Calculated properties

divanadium pentasulfide (V2S5) (space group P2/m, no. 10) (at 1.5 GPa) was studied in PBE, where its density equals 2.889 g/cm³, its mean distance to the closest neighbouring atom equals 2.254 Å and its shortest distance between vanadium and a neighbouring atom equals 2.196 Å. As measured, V2S5 (phase not stated) at ambient pressure has a density of 3 g/cm³ (288 to 298 K).